Calculated properties

[revTPSS] Al₂In₄PSb₅ (P3m1, #156), Al_In⁰ center (site 1 of 4), 36-atom supercell, elemental reference states (remark: doubtful: it includes the strain energy of another functional's geometry): defect formation energy = -0.4 eV
[DFT-PBEsol] AlCuMoNi (Pmmm, #47), Ga_Al center, 12.5% Ga substitution: lattice constant a = 3.651 Å, lattice constant b = 3.707 Å, lattice constant c = 3.795 Å, mean distance from the doped site to its 12 nearest neighbours = 2.635 Å, change in volume per atom = 0.005 %
[PBE+D3(BJ)] BeS₂TeZn₂ (Imm2, #44), V_Te⁰ center, 30-atom supercell, elemental reference states (remark: doubtful: it includes the strain energy of another functional's geometry): defect formation energy = 2.6 eV
[rSCAN] zincblende aluminum phosphide (F4̄3m, #216), Se_P center, 1 of 27 replaced (remark: doubtful: it includes the strain energy of another functional's geometry): substitution energy = 0.6 eV
[DFT-PBE] VTaC2 (R-3m), (11-20) surface, 9.2 Å film: density of states within about 0.2 eV of the Fermi level = 0.472 states/eV per atom
[DFT-PBEsol] B1 lead selenide: lattice constant a = 6.104 Å, density = 8.359 g/cm³, mean distance to the nearest neighbour = 3.052 Å, mean distance from Se to its 6 nearest neighbours = 3.052 Å; vs experiment: a = 6.125 Å (cubic), density 8.3 g/cm³ (rock salt, 300 K)
[SevenNet-0 (machine-learned potential)] AlGeO₈SiTa (I4̄m2, #119) (remark: doubtful: the cell and its end members may not have kept one structure): energy of mixing from AlSi2TaO8 and AlGe2TaO8 in the I-4m2 structure = -13.65 meV/atom
[PBE+D3(BJ)] ordered PtSSe₀.₅Te₀.₅ (P3m1, #156): volume = 19 Å³/atom
[DFT (LDA)] MnP-type platinum silicide (010), thickness t = 5.4 Å: work function = 5.0 eV; vs experiment: PtSi (Pnma): work function 5.4 eV (300 K)
[HSE06@PBE] stishovite (silica), (001) slab, thickness t = 12.1 Å: electron affinity = 3.8 eV; vs experiment: SiO2 (amorphous): electron affinity 0.9 eV (300 K, approximate)
[DFT (r2SCAN)] TiWGe2Si2 (F222): density of states within about 0.4 eV of the Fermi level = 0.357 states/eV per atom
[DFT-PBE] palladium silicide (P31m, #157), V_Si⁰ center (site 1 of 2), Si-rich environment, 27 atoms per supercell (remark: doubtful: it includes the strain energy of another functional's geometry): defect formation energy = 2.2 eV
[DFT (LDA)] Au₂Nb₃, (001) slab, thickness ~8 Å, Hg replacing the outermost Au atoms: work function = 4.9 eV
[HSE06@PBE] ClHLi₂ (101̄0) (R3̄m, #166), thickness t = 3.8 Å: theoretical smallest direct gap = 4.697 eV
[rev-vdW-DF2] Sb₂Se₂SnTe₂ (R3m, #160), 2D sheet, 1-layer slab: cleavage energy = 0.4 J/m2
[DFT-PBE] Ga₂Zr (010) (Cmmm, #65), thickness t = 6.5 Å: surface energy = 1.2 J/m2
[PET-OMat-S (machine-learned potential)] CuO₂Sn, 2D sheet (remark: doubtful: the cell and its end members may not have kept one structure): energy of mixing from SnO and CuO as such sheets = 24.85 meV/atom
[HSE06@PBE] SeTe₅ (100) (P2, #3), thickness t = 17.4 Å: theoretical band gap = 0.8 eV
[PBE0] bismuth oxyselenide (I4/mmm, #139): theoretical band gap = 1.8 eV
[PET-MAD-S 1.6 (machine-learned potential)] PtSeTe (P3m1) (remark: doubtful: it relaxed to a cell whose proportions differ from the given one's by over 8%): volume = 24 Å³/atom
[DFT-PBEsol] monoclinic InGaO3 (C2/m), (100) surface, 6.4 Å film: surface energy = 0.5 J/m2
[rVV10] MoSTe₃V (P3m1, #156), I_Te center (site 2 of 3), 1 of 12 replaced: substitution energy = -0.5 eV
[DFT-PBEsol] Cs₂CuF₆ (Fm3̄m, #225), Rb_Cs center, 12.5% Rb substitution: lattice constant a = 8.801 Å, mean distance from the doped site to its 12 nearest neighbours = 3.079 Å, change in volume per atom = -1.654 %
[hybrid DFT (HSE06)] GeS₂Sb₂Te₂ (R3m, #160), 2D sheet, 1-layer slab: ionization energy = 5.2 eV
[DFT (r2SCAN)] cubic tin telluride, Sn_Te⁰ center, supercell size: 32 atoms: mean outward shift of the defect site's first shell of neighbours = -0.081 Å, largest shift of a host atom = 0.081 Å
[PET-OMat-S (machine-learned potential)] As₃BrCa₆Cl₂ (P31m, #157): bulk modulus = 32 GPa
[DFT-PBEsol] ordered Hf₀.₅Zr₀.₅N (P6̄m2, #187): lattice constant a = 3.143 Å, lattice constant c = 5.414 Å, density = 10.67 g/cm³, mean distance to the nearest neighbour = 2.258 Å, shortest distance between two atoms = 2.253 Å
[DFT-PBE] HfMoN2 (P-6m2): density of states within about 0.2 eV of the Fermi level = 0.282 states/eV per atom, mean Fermi velocity = 2.333 10⁵ m/s
[PBE+D3(BJ)] S₂Se₂SnTi (P2/m, #10), 2D sheet, 1-layer slab: density of states within about 0.2 eV of the Fermi level = 0.215 states/eV per atom
[DFT-PBEsol] rocksalt potassium chloride: static permittivity = 5; vs experiment: static permittivity 4.68 (temperature doubtful, printed as about 20 K)
[DFT (r2SCAN)] Ge₂NiPt (100) (Pmn2₁, #31), thickness t = 5.4 Å: surface energy = 1.4 J/m2
[DFT-PBEsol] CoFe₆Pt (R3̄m, #166), Fe_Pt⁰ center, 32-atom supercell, elemental reference states: defect formation energy = 0.2 eV